DFT results

[LDA] Co2Pd3Ni4(110) surface in C2/m, 10.2 Å film: calculated energy gap = 0.00 eV
[LDA] MgZrRh(001) surface in Pnma, 16.3 Å film: calculated energy gap = 0.00 eV
[HSE06] YCu4Al2 in I4/mmm, (101) surface, 7.9 Å film: calculated energy gap = 0.00 eV
[HSE06] Ta4FeCo(100) surface in I422, 12.1 Å film: calculated energy gap = 0.00 eV
[HSE06] SrSbAsO6(11-20) surface in P312, 10.2 Å film: calculated energy gap = 4.28 eV
[r2SCAN] VPtPd6 in P4/mmm: calculated energy gap = 0.00 eV
[r2SCAN] Hf5NbRu6 in Immm: calculated energy gap = 0.00 eV
[rev-vdW-DF2] Bi4Se4TeS in C2/m: calculated energy gap = 0.22 eV
[HSE06] Sc2Pd3Al(10-10) surface in P-3m1, 7.8 Å film: calculated energy gap = 0.00 eV
[HISS] Ti3Rh4Au(10-10) surface in R-3m, 5.0 Å film: calculated energy gap = 0.00 eV
[HSE06] CoCu4Al5 in C2/m: calculated energy gap = 0.00 eV
[HISS] IrPdCuGa in F-43m, (110) surface, 10.6 Å film: calculated energy gap = 0.00 eV